We ran DFT-r2SCAN on an O atom (bonded to 1 Ga and 2 Zn; to 1 In, 1 Ga and 1 Zn without the defect; 3.02 Å from the defect) at interstitial H (charge -1; as a hydroxyl; nearest metals Zn at 2.4 Å, Ga at 2.5 Å, In at 2.7 Å, In at 2.7 Å and In at 2.7 Å) in amorphous In-Ga-Zn oxide (In:Ga:Zn = 2:1:3) (remark: such values missed their lab check; a learned potential made the glass; metals trap two of the electrons, and in HSE06 such forms are almost never as stable as charge +1; includes a lasting rearrangement of the glass) and found that its quadrupole coupling C_Q of ¹⁷O is -1.61 MHz and its field-gradient asymmetry η is 0.55.

We ran LAK on r2SCAN geometries on an O atom (bonded to 2 Ga and 1 Zn; 3.74 Å from the defect) at interstitial H (charge -1; as a hydroxyl; nearest metals Ga at 2.3 Å, Ga at 2.4 Å, Ga at 2.4 Å, Ga at 2.9 Å and Ga at 3.0 Å) in amorphous oxide of Ga and Zn in the atomic ratio 5:1 (remark: such values missed their lab check; a learned potential made the glass; metals trap two of the electrons, and in HSE06 such forms are almost never as stable as charge +1) and found that its quadrupole coupling C_Q of ¹⁷O is 4.57 MHz.